Calculated properties

Within r2SCAN+rVV10, antipolar orthorhombic HfO2 (Pbca) with 3.12% of the cations replaced by V and 1.56% of the anions by N (stress-free, one quasi-random Hf31VO63N cell) is found to have an effective coordination number of V of 3.6, a mean bond length of V of 1.858 Å, an effective coordination number of Hf of 6.8, a mean bond length of Hf of 2.133 Å, an effective coordination number of O of 3.5 and a mean bond length of O of 2.129 Å.
Within r2SCAN on r2SCAN+rVV10 geometries, a Cl atom (in ClIn; bonded to In) of reacted InCl3 (split into ClIn (on Cu) and 2 × Cl (on Cu)) on Cu(111) (clean surface) (coverage 1.14 per nm²) (remark: other products may be lower; a charge-transfer final state, so the main line may lie higher) is found to have a Bader charge of Cl (with the core hole, counting its charge) of 0.04 e and an adsorbate's gain of Bader electrons with the core hole (which overstates the charge transfer) of 0.82.
The band of the antisymmetric Si-H stretch of SiH3 bonded to Si (one mode per cell) at the reacting site after the step Si2H6(g) → Si2H5* + H* (at two bonded surface atoms (bare Ge and bare Ge)) on otherwise H-covered Si(110) (1.3 nm² cell) was studied in PBEsol (remark: not checked against measurements; the product may have lower forms), where its infrared intensity (per cell, field normal to the surface) equals 0.5 km/mol.
oxygen vacancy near the interface of silicon (001) with Al2O3 (0.2 Å into the amorphous Al2O3 from interface 1, the upper (001) face of Si against Al2O3, at a site bonded to 1 Al + 2 Si) was studied in HISS (remark: one site in one model; shallow levels aren't counted), where its stable charge across the gap of Si equals 0.00 e.
Within PBE0-D3(BJ)//ωB97X-D3(BJ), the gas-phase dissociative electron attachment e⁻ + SnCl4(NH3) → SnCl4⁻ + NH3 (remark: not checked against measurements) is found to have a thermochemical threshold energy at 0 K of -1.87 eV.
Fe substituting for Si in β-trisilicon tetranitride (net spin 5 μB at charge -1 and 4 μB at charge -2) was studied in r2SCAN (remark: such values missed their lab check), where its emission width at 0 K (electron capture at charge -1) equals 0.52 eV and its emission width at 0 K (hole capture at charge -2) equals 0.54 eV.
Within r2SCAN on r2SCAN+rVV10 geometries, a Hf atom (bonded to 4 O, and to O of the surface) of intact adsorbed Hf(OiPr)4 on hydroxylated α-Al2O3(0001) surface with 15.3 bridging OH groups per nm² (coverage 0.73 per nm²) is found to have a Bader charge of Hf (ground state) of 2.60 e, a Bader charge of Hf (with the core hole, counting its charge) of 2.73 e and an adsorbate's gain of Bader electrons with the core hole (which overstates the charge transfer) of 0.17.
One V atom replacing one Si atom at the (3,1)-type single Shockley SF on (0001) in hexagonal SiC (carborundum) [P63mc] (4H polytype, Zhdanov numbers counted towards the Si face, charge +1) was studied in r2SCAN (VASP) (remark: not checked against measurements; uncertain by about 0.005 eV from the potential step across the fault), where its segregation energy (on the site nearest the fault plane, negative if bound, from the bulk's cubic site, from the side of the polar fault on which the guest's energy is lower) equals 0.041 eV and its segregation energy (on the lowest site near the fault, negative if bound, from the bulk's cubic site, from the side of the polar fault on which the guest's energy is lower) equals 0.005 eV.
Within r2SCAN+rVV10, tetragonal P42/nmc HfO2 with Y substituting 6.25% of the cation sites and charge-compensating vacancies on 1.56% of the O sites (clamped to the polar phase's (001) plane at +3% biaxial strain, in its own lowest orientation, one quasi-random Hf30Y2O63 cell) (remark: the tetragonal cell is distorted, and is tetragonal only on average) is found to have a mean Bader charge of Y of 2.27 e, a mean Bader charge of Hf of 2.72 e and a mean Bader charge of O of -1.37 e.
Within detailed balance with unit sticking on rev-vdW-DF2, AlCl3/Mo(110) (remark: this method missed its lab check on binding energies; some starts fell apart, so it may be short-lived) is found to have a log10 of the desorption rate constant in s⁻¹ (200 °C) of -9.1, a log10 of the desorption rate constant in s⁻¹ (300 °C) of -4.7 and a log10 of the desorption rate constant in s⁻¹ (400 °C) of -1.7.
a free-standing (-101) slab of monoclinic (P21/c) HfO2 with 8 cation layers (at +1.5% biaxial strain, bare) was studied in r2SCAN+rVV10 (remark: not checked against measurements), where its mean bond length in cation layer 1 (counted from the surface, mean of both faces) equals 2.034 Å, its mean bond length in cation layer 2 (counted from the surface, mean of both faces) equals 2.132 Å, its mean bond length in cation layer 3 (counted from the surface, mean of both faces) equals 2.160 Å and its mean bond length in cation layer 4 (counted from the surface, mean of both faces) equals 2.133 Å.
the oxidation of the Al–Sb bond in the AlSb cluster model Al(OH)2(H2O)-SbH2 by H2O2 in aqueous solution (3 further explicit waters, etchant at 1 mol/L, multistep oxidation) was studied in ωB97M-V/SMD//B3LYP-D4 (remark: this method missed its lab check; includes the metal's uptake of water; the metal may hold too few waters), where its Gibbs energy of the reactant complex relative to the separated reactants (25 °C) equals -1.3 kJ/mol, its Gibbs energy of the first transition state relative to the separated reactants (Al-O forms, 25 °C) equals 13.4 kJ/mol, its Gibbs energy of the first intermediate relative to the separated reactants (with the bond whole and a new group other than water on the metal, 25 °C) equals 11.1 kJ/mol, its Gibbs energy of the second transition state relative to the separated reactants (3 H transfers, 25 °C) equals 34.1 kJ/mol, its Gibbs energy of the second intermediate relative to the separated reactants (with the bond whole and a new group other than water on the metal, 25 °C) equals 0.6 kJ/mol and its Gibbs energy of the third transition state relative to the separated reactants (Sb-O forms, Al-Sb breaks, O-O breaks and H transfer, 25 °C) equals 46.3 kJ/mol.
Within r2SCAN with HSE06 band edges, B substituting for Hf in triclinic ordered Hf0.5Zr0.5O2 [P-1] (an ordered alloy, with chemical potentials relative to the elements of 0 eV for B and 0 eV for Hf) (remark: not checked against measurements) is found to have a formation energy with Fermi level at valence band top (charge +3) of 5.25 eV, a formation energy with Fermi level at valence band top (charge +2) of 6.15 eV, a formation energy with Fermi level at valence band top (charge +1) of 7.01 eV, a formation energy with Fermi level at valence band top (charge -1) of 8.40 eV and a formation energy with Fermi level in mid gap of 5.71 eV.
The ligand transfer F* + TiCl4 → Cl* + TiFCl3, which hands Cl to a top Ga atom (originally bonded to 3 F and 2 O; already with 1 Cl in place of as many F) on (010) surface of fluorinated β-Ga2O3, 11.6 F atoms/nm² (1.37 nm² cell) was studied in rev-vdW-DF2//r2SCAN+rVV10 (remark: not checked against measurements; the surface is metastable, as it has a lower form), where its adsorption energy before reaction (negative if bound) equals -0.97 eV and its reaction energy (from the separated reactants to the adsorbed products, before desorption) equals -0.91 eV.
A Zn atom (bonded to 4 O; to 5 O without the defect; 1.96 Å from the defect) at an O vacancy holding one H (charge +1; as H on metal; the missing O was bonded to 1 In, 1 Ga and 2 Zn; nearest metals In at 1.9 Å, Zn at 2.0 Å, Zn at 2.1 Å, Ga at 2.2 Å and Ga at 3.6 Å) in In-Ga-Zn oxide (amorphous, 2:1:1 metal atomic ratio) was studied in r2SCAN (remark: not checked against measurements; a learned potential made the glass; without the cell's charged background, about 0.2 eV higher per unit of positive charge; with the core hole its sign may differ), where its initial-state Zn 1s binding-energy shift (relative to its element's mean in the defect-free film) equals 0.23 eV and its initial-state Zn 1s binding-energy shift (relative to the same atom without the defect) equals 0.52 eV.
Within LAK + Landauer transport, the asymmetric 73° grain boundary (1 0 -1)/(2 -1 -9) in D023 Al3Zr (remark: the same calculation in r2SCAN missed its lab check on pure metals' clean boundaries) is found to have a specific resistance of 3.17 fΩ m², a mean electron reflection probability (incident from the (1 0 -1) grain) of 59.1 %, a mean electron reflection probability (incident from the (2 -1 -9) grain) of 52.9 % and a Landauer conductance per area of 0.1769 ×10¹⁵ S/m².
Within r2SCAN ΔSCF, an In atom (neighbours O at 2.09, 2.17, 2.17, 2.23 and 2.53 Å; H at 1.86 Å; nearest metal Zn at 3.01 Å; 1.86 Å from the defect) at an O vacancy holding one H (charge +1; as H on metal; the missing O was bonded to 2 In and 1 Zn; nearest metals In at 2.1 Å, In at 2.1 Å, Zn at 2.3 Å, Ga at 2.9 Å and Zn at 3.1 Å) in amorphous InGaZnO4 (remark: not checked against measurements; a learned potential made the glass; the structure isn't a minimum in HSE06; without the cell's charged background, about 0.2 eV higher per unit of positive charge) is found to have a core-level In 3d binding-energy shift (relative to its element's mean in the defect-free film) of 0.23 eV.
Within r2SCAN, wurtzite GaN co-doped with Zn (16.7% of cation sites) and Si (16.7% of cation sites) ((0001) film at +2% biaxial strain, one quasi-random Ga32Zn8Si8N48 cell) (remark: not checked against measurements) is found to have an electromechanical coupling kt² of 2.5 %.
Within DD-PBE0 on HSE06 geometries, C substituting for O in baddeleyite (zirconium(IV) oxide) (charge +2, spin 1, on the O site with 3 Zr at a mean 2.09 Å, about C1 symmetry) (remark: this charge is never the stable one; the ground state is unsure) is found to have a net spin on all the C atoms of 1.19 electrons, a net spin on all the O atoms of 0.52 electrons and a net spin on all the Zr atoms of 0.29 electrons.
Within r2SCAN-D4//ωB97X-D3(BJ), the gas-phase abstraction TaH3Cp2 + H → TaH2Cp2 + H2 (remark: the same calculation in ωB97M-V missed its lab check on transition metals' reaction enthalpies; strong spin-orbit coupling is left out) is found to have a reaction enthalpy at 298 K of -168.6 kJ/mol.
Within ωB97M-V//ωB97X-D3(BJ), the gas-phase ion-pair formation e⁻ + AlH(NEt2) → AlH⁻ + NEt2⁺ (rearranged) + e⁻ (remark: not checked against measurements) is found to have a thermochemical threshold energy at 0 K of 7.28 eV.
Within r2SCAN, the fcc Cu(111) / Mo-terminated A15 Mo3Si(001) junction (listed from the bottom up, matched at 17:4 surface cells, strained by up to 1.9%, each crystal's close-packed rows turned from the last one's by 7°) (remark: this method missed its lab check; an idealized interface; a lower structure may exist) is found to have a work of adhesion (between the lower Cu and the upper Mo3Si) of 3.56 J/m².
layered hexagonal (held flat) ZnO with Mg on 50% of the cation sites (clamped to the wurtzite phase's (0001) plane at -3% biaxial strain, one quasi-random Zn24Mg24O48 cell) was studied in r2SCAN+rVV10, where its effective coordination number of Zn equals 3.1, its mean bond length of Zn equals 1.848 Å, its effective coordination number of Mg equals 3.9, its mean bond length of Mg equals 1.904 Å, its effective coordination number of O equals 3.5 and its mean bond length of O equals 1.875 Å.
S-doped GaAs (F-43m, 6.25% of As sites substituted, 1.4×10²¹ cm⁻³) (periodic array of neutral dopants, at the undoped r2SCAN lattice, no spin-orbit coupling) was studied in HSE06 on r2SCAN geometries (remark: not checked against measurements), where its Fermi level above the conduction band edge (undoped host with as many electrons in rigid bands) equals 0.851 eV and its density of states at the Fermi level (undoped host with as many electrons in rigid bands) equals 7.5e+21 per eV per cm³.